Computed values

trigonal CaLa2Te3 (calcium lanthanum telluride) (space group #164), (10-10) face, t_film = 15.5 Å | r²SCAN+SOC | DOS within ~0.2 eV of EF: 0.587 states/eV per atom
tetragonal Rh-Co compound RhCo (101) surface (space group #123), t_film = 10.5 Å | PBEsol+SOC | total magnetic moment per atom: 1.29 μB per atom